Computed values

The (010) facet of AgHg2InS4 (silver mercury indium sulfide) [Cm, monoclinic] (d_slab = 6.2 Å) was studied in DFT-LDA, where its ionization potential equals 5.6 eV.
Within hybrid DFT (HSE06), Se4Sr5Te(001) [I4/m, tetragonal] (d_slab = 9.4 Å) is found to have a calculated smallest direct gap of 3.065 eV.
Within DFT (PBEsol), Zr substituting for Hg in Cu2HgSnTe4 [I-42m] (1 in 4) (remark: doubtful) is found to have a net spin moment of the cell of 0.444 μB and a largest spin moment on one atom of 0.156 μB.
Within hybrid DFT (HSE06), the (101) surface of Ti3WNi2 [P4/mmm] (11.7 Å film) (remark: doubtful: it includes the strain energy of another functional's geometry) is found to have a surface energy of 2.6 J/m².
Hf2PSe(11-20) [R3m, rhombohedral] (d_slab = 5.4 Å) was studied in hybrid DFT (HSE06) (remark: doubtful: it includes the strain energy of another functional's geometry), where its surface energy equals 1.2 J/m².
Within DFT (PBEsol), the Au-Sn compound Au5Sn [R32, rhombohedral] is found to have a density of states within about 0.4 eV of the Fermi level of 0.275 states/eV per atom.
AsB4Ge4P3Si4 [P-4, tetragonal] was studied in PET-OMat-S (machine-learned potential), where its shear modulus (Hill average) equals 79.20 GPa, its Young's modulus (Hill average) equals 189.7 GPa, its elastic constant C11 equals 187.2 GPa, its elastic constant C12 equals 64.52 GPa, its elastic constant C13 equals 64.02 GPa and its elastic constant C33 equals 180.5 GPa.
Within optB88-vdW, Sb-site Pb in Ag5S4Sb [Cmc21, orthorhombic] (sublattice concentration 1/4) (remark: doubtful: it includes the strain energy of another functional's geometry) is found to have a substitution energy of 0.0 eV.
The (11-20) surface of Ga2Al2NP3 [R3m] (9.2 Å film) was studied in r2SCAN+D3(BJ), where its surface energy equals 0.7 J/m².
AgAsO3 [C2/m] was studied in DFT (PBEsol), where its lowest optical phonon at the zone centre (negative if imaginary) equals 55.85 cm⁻¹.
A neutral In vacancy (site 1 of 5) in AsGa2In5P6 [R3m, rhombohedral] (42 atoms per supercell, pure elements as reference) was studied in TM (remark: doubtful: it includes the strain energy of another functional's geometry), where its defect formation energy equals 3.8 eV.
Within HISS, Mo-site W (site 3 of 3) in a sheet of TaMo3ReS10 (tantalum molybdenum rhenium sulfide) (sublattice concentration 1/6) is found to have an ionization potential of 5.9 eV.
Within hybrid DFT (HSE06), the (110) facet of AuZnGe (gold zinc germanide) [F-43m, cubic] (d_slab = 6.4 Å) (remark: doubtful: it includes the strain energy of another functional's geometry) is found to have a surface energy of 0.8 J/m².
the Hf-Ru-In compound Hf6RuIn2 [P-62m, hexagonal] was studied in DFT (r2SCAN), where its lattice constant a equals 8.133 Å and its lattice constant c equals 3.333 Å.
the La-Ag-Zn compound LaAgZn2 [Pnma, orthorhombic] was studied in DFT (PBEsol) (remark: without LO-TO splitting), where its top optical phonon equals 185 cm⁻¹.
Within SevenNet-0 (machine-learned potential), the (010) facet of MgHgZnTe3 (magnesium mercury zinc telluride) [Cm, monoclinic] (d_slab = 6.7 Å) is found to have a surface energy of 0.2 J/m².